DFT results

delafossite SmCuO2, p-type conduction by HSE06 → thermoelectric power at 300 K and a carrier density of 1e+18 cm⁻³ 760 uV/K, thermoelectric power at 300 K and a carrier density of 1e+19 cm⁻³ 561 uV/K, thermoelectric power at 300 K and a carrier density of 1e+20 cm⁻³ 363 uV/K, thermoelectric power at 300 K and a carrier density of 1e+21 cm⁻³ 170 uV/K
Rb2KCrH6 (No. 225) by r2SCAN with spin–orbit coupling → magnetic anisotropy constant K -0.017 MJ/m³, magnetocrystalline anisotropy energy -0.017 meV per magnetic atom
Ba8IrPt2Au (Cmmm) by r2SCAN → V_zz(Ir) 1.58 ×10²¹ V/m², EFG asymmetry (Ir) 0.53, size of the Ir NMR quadrupolar coupling C_Q 31.1 MHz, Ir NQR frequency ν_NQR (highest line) 16.3 MHz, V_zz(Pt) 5.77 ×10²¹ V/m², EFG asymmetry (Pt) 0.76
SrGaIrO5 (No. 15) by r2SCAN shifted to the HSE06 gap → direct absorption coefficient at 589 nm 24 per μm
Cu2MgSiSeS3 (No. 8), p-type conduction by HSE06 with spin–orbit coupling → maximum S²σ/τ at 300 K 23 ×10¹⁰ W/(m K² s), maximum S²σ/τ at 600 K 54 ×10¹⁰ W/(m K² s), maximum S²σ/τ at 900 K 77 ×10¹⁰ W/(m K² s)
Al0.125Ga0.875N/In0.1875Al0.8125N on GaN(0001) by HSE06 with spin–orbit coupling (remark: this method failed a lab check: barrier for holes) → valence band step from In0.1875Al0.8125N to Al0.125Ga0.875N 0.288 eV
VNiRuPt (No. 47) by r2SCAN → Curie temperature 579 K, mean-field ordering temperature 648 K, T_CW 648 K, spin-wave bandwidth 524 meV, spin-wave stiffness 3430 meV Å², A_exch 17 pJ/m
HfP2 (No. 62) by r2SCAN with spin–orbit coupling (remark: The undoped crystal's own electrons and holes change the coefficient by 10 μV/K or more up to 10²¹ per cm³ at 300 K, up to 10²¹ at 600 K and up to 10²¹ at 900 K, and the second set's often at heavier doping and lower temperature too. Those values, of which some even have their sign reversed, hang on the overlap, and on giving electrons and holes the same relaxation time. r2SCAN can close a real gap. HSE06 gives these bands no gap) → intrinsic c-axis thermopower at 300 K -5 uV/K, intrinsic c-axis thermopower at 600 K -7 uV/K, intrinsic c-axis thermopower at 900 K -9 uV/K
SnSb2Te4 (No. 166), p-type conduction by r2SCAN with spin–orbit coupling (remark: The undoped crystal's own electrons and holes change the coefficient by 10 μV/K or more up to 10¹⁸ per cm³ at 300 K, up to 10¹⁹ at 600 K and up to 10²⁰ at 900 K, and the second set's often at heavier doping and lower temperature too. Those values hang on the gap, and on giving electrons and holes the same relaxation time. r2SCAN usually makes a gap too narrow. HSE06 gives these bands a gap of 0.12 eV) → maximum S²σ/τ at 300 K 27 ×10¹⁰ W/(m K² s), maximum S²σ/τ at 600 K 57 ×10¹⁰ W/(m K² s), maximum S²σ/τ at 900 K 85 ×10¹⁰ W/(m K² s)
Pt2AuZn7 (No. 156), Mössbauer hyperfine parameters of 197Au by r2SCAN → quadrupole splitting ΔE_Q of Au 1.50 mm/s, V_zz(Au) 14.1 ×10²¹ V/m², EFG asymmetry (Au) 0.00
V2FeAl (No. 139) by r2SCAN with spin–orbit coupling → magnetic anisotropy constant K -0.29 MJ/m³, magnetocrystalline anisotropy energy -0.032 meV per magnetic atom
La2CuCoO6 (No. 14) by r2SCAN+U → computed E_g^dir 0.94 eV
2H-MoS2, H–P complex (H_i–P_S) by HSE06 (remark: shallow levels aren't counted) → energetically favoured charge state throughout the gap 0 e
CsMnP (No. 129) by r2SCAN with spin–orbit coupling → m_L(Mn) with spins along the c direction 0.007 μB, orbital moment per Mn atom (M ∥ a) 0.006 μB
CaY3Ir (No. 11) by r2SCAN → V_zz(Ir) -24.1 ×10²¹ V/m², EFG asymmetry (Ir) 0.42
cubic Hf3N4, vanadium-on-Hf substitution by r2SCAN with HSE06 band edges → (-1/-2) level's depth below the conduction band minimum 0.12 eV
Ca2Al (No. 139) by r2SCAN → density of states at the Fermi level 0.41 per eV per atom, γ_bare 2.88 mJ/(mol K²)
ScFe2Ga2C (P4/mmm) by r2SCAN with spin–orbit coupling → Fe orbital moment for magnetization along [110] 0.046 μB
K2TiSb2Se6 (No. 12) by r2SCAN+rVV10 shifted to the HSE06 gap → direct absorption coefficient at 589 nm 17 per μm
ScFePd6 (No. 123) by r2SCAN with spin–orbit coupling → m_L(Sc) with spins along the c direction 0.003 μB, m_L(Fe) with spins along the c direction 0.060 μB, orbital moment per Sc atom (M ∥ a) 0.000 μB, orbital moment per Fe atom (M ∥ a) 0.057 μB
Cu2MgSiSe4 (No. 121), p-type conduction by HSE06 with spin–orbit coupling → maximum S²σ/τ at 300 K 12 ×10¹⁰ W/(m K² s), maximum S²σ/τ at 600 K 44 ×10¹⁰ W/(m K² s), maximum S²σ/τ at 900 K 76 ×10¹⁰ W/(m K² s)
SrCuSbTe3 (P21/m) by HSE06 with spin–orbit coupling → intrinsic thermopower along the third most conductive direction at 600 K -279 uV/K, intrinsic thermopower along the third most conductive direction at 900 K 9 uV/K
BaBiSbO6 (P-31c), Sb on Bi's site, in equilibrium with the phases into which the crystal would decompose by r2SCAN with HSE06 band edges → energy of formation for net charge +1 with the electron chemical potential at the VBM -0.87 eV, energy of formation for net charge 0 with the electron chemical potential at the VBM 0.03 eV
VCr3Ir4 (No. 139), Mössbauer hyperfine parameters of 193Ir by r2SCAN → quadrupole splitting ΔE_Q of Ir 1.57 mm/s, V_zz(Ir) 10.2 ×10²¹ V/m², EFG asymmetry (Ir) 0.13